First-principles data

trigonal Nb$_2$WSi$_3$C$_6$ (P3m1), $\mathrm{Va_{C}}^{×}$ (site 5 of 6), supercell size: 48 atoms, reference: pure elements / r2SCAN+SOC (remark: doubtful: it includes the strain energy of another functional's geometry) / formation energy 1.02 eV